With r2SCAN+rVV10, we obtain for a neutral Te vacancy in Mg5Te4S [I-4m2] (site 4f at 0 0.5 0.05, Te-rich) an E_f (unrelaxed) of 4.46 eV and a net moment change of 0.0 μB.